compound, space group, theory, result
Y2NiIrB2N2, P-4m2, DFT-r2SCAN, stiffness matrix element C11 310 GPa; stiffness matrix element C12 155 GPa; stiffness matrix element C13 139 GPa; stiffness matrix element C33 410 GPa; stiffness matrix element C44 112 GPa; stiffness matrix element C66 155 GPa
LiCrGe2O6, #15, r2SCAN+U, Pugh ratio (K/G) 2.01; speed of longitudinal sound waves 6.61 km s⁻¹; shear wave velocity 3.62 km s⁻¹; average sound speed v_avg 4.03 km s⁻¹; Debye temperature (Θ_D) 538 K; lower limit of lattice thermal conductivity 1.5 W/(m K)